Computed values

* NiAgSb₂ (space group P-3m1, no. 164): DFT-r2SCAN absorption cross section per unit volume of a small sphere in water from 400 to 700 nm 15 μm²/μm³, absorption cross section per unit volume of a small sphere in water from 700 to 1350 nm 3.8 μm²/μm³
* Cs₂NiPu₃O₁₂ (space group R-3m, no. 166): r²SCAN shifted to the HSE06 gap refractive index extrapolated to infinite wavelength 2.29, electronic part of the relative permittivity (εel) 5.22, refractive index at a wavelength of 589 nm 2.58, static electronic birefringence 0.065, birefringence at 589 nm 0.365, absorption threshold for vertical transitions at α = 1 μm⁻¹ 2.19 eV
* C₉H₉NO₃S (space group P-1, no. 2): r²SCAN+rVV10 C 2p orbital occupancy per atom 2.8, mean energy of the filled carbon 2p states measured from the valence band edge -5.07 eV, H 1s orbital occupancy per atom 0.7, mean energy of the filled hydrogen 1s states measured from the valence band edge -5.57 eV, O 2p orbital occupancy per atom 4.7, mean energy of the filled oxygen 2p states measured from the valence band edge -3.76 eV
* Rh₂InSi (space group Pmmn, no. 59): DFT-r2SCAN real part of the dielectric function at 633 nm -1.1, imaginary part of the dielectric function at 633 nm 14